Calculated properties

HfPtPd2 (P4/mmm) / r2SCAN meta-GGA / DOS within ~0.4 eV of E_F: 0.293 states/eV per atom
Pd9NiSn2 (P4/mmm), Al-on-Sn substitution, 1-in-4 replacement / HSE06 hybrid DFT / DOS within ~0.4 eV of E_F: 0.465 states/eV per atom / spin polarisation in the vicinity of the Fermi level: -23.76 % / largest on-site spin moment: 1.457 μ_B